Calculated properties

crystal & symmetry & system & functional & remark & result \\
\hline
gaseous Re(CH3CH(CH3)O)Cl4 & - & - & r2SCAN-D4//ωB97X-D3(BJ) & the singlet is spin-contaminated, so the true gap may be twice this; strong spin-orbit coupling is left out & E$_{S}$ − E$_{T}$ 32.7 kJ/mol \\
S-covered TiN(100) at a coverage of 11.2 S atoms/nm², starting from the clean surface & - & reaction H2S(g) → S(surface) + H2(g), surface area of 0.71 nm² per cell & RPBE//r2SCAN+rVV10 & not checked against measurements; a rebuilt layer, which a real surface needn't reach & integral reaction energy at this coverage, averaged from zero coverage 0.10 eV \\
ordered Hf$_{0.5}$Zr$_{0.5}$O$_{2}$ & Pc & Al atom occupying a Hf lattice site neighboring a La atom occupying a Hf lattice site (AlHf–LaHf), polar orthorhombic phase, Hf and Zr in alternate (001) planes, charge -1, spin 1/2, about C1 symmetry, nucleus: Al with 6 O at 1.88 to 2.02 Å, part of the defect, 1.88 Å from the atom with the most spin & r2SCAN on HSE06 geometries & this charge is never the stable one; the isotropic part lacks core polarization & a$_{iso}$(²⁷Al) -27.1 MHz; b(²⁷Al) = (A$_{∥}$ − A$_{iso}$)/2 0.77 MHz \\
gaseous Hf(NCO)2 & - & name: bis(isocyanato)hafnium & G0W0@ωB97X-D3(BJ)//ωB97X-D3(BJ) & not checked against measurements & ionization energy of occupied level 1, counted from the highest, degenerate levels grouped 7.5 eV; ionization energy of occupied level 2, counted from the highest, degenerate levels grouped 11.4 eV; ionization energy of occupied level 3, counted from the highest, degenerate levels grouped 11.7 eV; ionization energy of occupied level 4, counted from the highest, degenerate levels grouped 15.5 eV; ionization energy of occupied level 5, counted from the highest, degenerate levels grouped 16.1 eV; ionization energy of occupied level 6, counted from the highest, degenerate levels grouped 17.1 eV \\
P adatom on Rh(110) & - & - & transition-state theory on RPBE with PBEsol's prefactor & the same calculation in r2SCAN+rVV10 missed its lab check on barriers & surface-diffusion hop rate per path, lowest-barrier direction, 25 °C 1.2e+08 s⁻¹; surface-diffusion hop rate per path, lowest-barrier direction, 100 °C 9.1e+08 s⁻¹; surface-diffusion hop rate per path, lowest-barrier direction, 250 °C 8.9e+09 s⁻¹; surface-diffusion hop rate per path, lowest-barrier direction, 400 °C 3.2e+10 s⁻¹ \\
interstitial-type O defect near the interface of an orthorhombic HfO$_{2}$(100) layer on non-crystalline SiO$_{2}$ & - & 0.1 Å into the orthorhombic HfO2 from interface 1, bonded to 1 Hf + 1 O at charge +1, bonded to 1 Hf + 1 Si at charge -2 & HSE06 & one site in one model; a metastable level; this method missed its lab check & (0/-1) charge transition level above the VBM of orthorhombic HfO$_{2}$ 2.81 eV; (0/-1) transition level below the conduction band minimum of orthorhombic HfO$_{2}$ 3.22 eV; 0/-1 CTL referenced to the VBM of amorphous SiO$_{2}$ 3.37 eV; trap level (0/-1) below E$_{C}$ of a-SiO$_{2}$ 4.10 eV; (-1/-2) charge transition level above the VBM of orthorhombic HfO$_{2}$ 1.53 eV; (-1/-2) transition level below the conduction band minimum of orthorhombic HfO$_{2}$ 4.50 eV \\
a-InGaZnO$_{4}$ with 6.9 surface OH sites per nm² & - & band of the O-H stretch of weakly hydrogen-bonded OH bonded to Ga (one mode per cell) at the reacting site before the step O-H* + SiMe3(NMe2) → O-SiMe3* + HNMe2, in-plane cell area of 1.2 nm² & PBEsol & not checked against measurements; one small patch, and a learned potential made the glass; rough, from few k-points & infrared intensity per cell, sum of the two in-plane polarizations 410 km/mol \\
the aqueous equilibrium [Zn(H2O)6]²⁺ + C6H15NO3 ⇌ [Zn(C6H15NO3)(H2O)2]²⁺ + 4 H2O & - & ligand, in any protonation state: triethanolamine & LC-ωPBE-D3(BJ)/SMD//B3LYP-D4 with no outer waters & the same calculation in ωB97M-V/SMD missed its lab check; the method's mean absolute error on like measurements is 10.4 log units & log K for binding at 25 °C 12.3 \\
α-cristobalite SiO$_{2}$(101) surface with 4.9 single silanol groups per nm² & - & band of the bend of OH bonded to Ru (one mode per cell) at the reacting site after the step O-Ru(C5H5)* + H2O → O-Ru(OH)* + CpH (earlier: RuCp2 binds at O-H and loses Cp as CpH), in-plane cell area of 1.6 nm² & r2SCAN+rVV10 & such values missed their lab check in r2SCAN+rVV10; the product may have lower forms & ω$_{harm}$ 876 cm^-1 \\
RuH(PF$_{3}$) on the Al/Ru-terminated (110) surface of RuAl & - & - & r2SCAN+rVV10//rev-vdW-DF2 & the same calculation in rev-vdW-DF2 missed its lab check; a ligand is bound by another atom than usual; the slab's lower magnetic state isn't used & energy of formation from Ru(s), HF(g), PH$_{3}$(g) and H$_{2}$(g) -2.76 eV \\
amorphous multicomponent oxide with In, Ga and Zn cations in a mole ratio of 4:1:1 & - & In atom (with a share of the trapped electrons; neighbours O at 2.16, 2.18, 2.30 and 2.50 Å; nearest metal Ga at 2.78 Å; 3.07 Å from the defect) at an O vacancy holding one H (charge -1; as H on metal; the missing O was bonded to 3 In; nearest metals In at 2.0 Å, In at 2.1 Å, In at 2.3 Å, In at 3.1 Å and In at 3.3 Å) & r2SCAN & not checked against measurements; a learned potential made the glass; metals trap two of the electrons, and in HSE06 such forms are almost never as stable as charge +1; includes a lasting rearrangement of the glass; without the cell's charged background, about 0.2 eV higher per unit of positive charge; with the core hole its sign may differ & In 1s XPS binding energy shift (initial-state approximation) referenced to the mean of all In sites in the defect-free film 0.58 eV; In 1s binding energy shift without final-state effects, relative to the same atom in the absence of the defect 0.13 eV \\
amorphous In-Zn-O with In:Zn = 1:3 & - & O atom (bonded to 1 In and 3 Zn at 1.90 to 2.16 Å), melt-quench model no. 7, without defects & r2SCAN with semicore states & such values missed their lab check; a learned potential made the glass & ¹⁷O QCC (C_Q) 3.53 MHz \\